* In2AlP3 [P3m1, #156], neutral interstitial In, 24-atom cell: r²SCAN maximum host-atom displacement Δr_max 2.633 Å
* Al2AsSb [P3m1], neutral As interstitial, 36-atom cell: PBEsol maximum host-atom displacement Δr_max 1.403 Å